crystal & space group & theory & ρ [g/cm³] & cohesive energy Ec [eV per atom] & DOS at the Fermi level [per eV per atom] \\
\hline
tetragonal ZrTaGa4 & #119 & DFT (r2SCAN) & 9.07 & 4.55 & 0.384 \\